tetragonal Ruddlesden–Popper La4310 was studied in r2SCAN+U (remark: has imaginary modes; may be too low, without LO-TO splitting), where its upper limit of the phonon spectrum equals 660 cm⁻¹.